Within GLLB-SC, monoclinic SnGe3S2Se2 (space group Pm, #6) (uniaxial strain ∥ [010]: +2.4%) is found to have a calculated energy band gap of 1.5 eV.